{"formula": "tetragonal CsZn4BiAs2", "sg": "P4/mmm", "xc": "r2SCAN", "electronic density of states near the Fermi level (within about 0.2 eV) [states/eV per atom]": 0.070}
{"formula": "CrC", "sg": "Fm-3m", "xc": "WC", "electronic density of states near the Fermi level (within about 0.2 eV) [states/eV per atom]": 1.039, "mean Fermi speed [10⁵ m/s]": 2.451, "spin polarisation of the electronic states near the Fermi level [%]": 52.56, "maximum site-projected spin moment [μB]": 1.355}